Simulation summary

α-cristobalite SiO2(101) surface with 4.9 single silanol groups per nm², band of the Si-O stretch of OH bonded to Si (mixed with the motion of the slab's own bonds; 2 modes per cell) at the reacting site before the step O-HfCl3* + tBuOH → O-HfCl2(OtBu)* + HCl (earlier: HfCl4 binds at O-H and loses Cl as HCl), 1.6 nm² cell by rev-vdW-DF2 → mean length of the stretching bonds 1.629 Å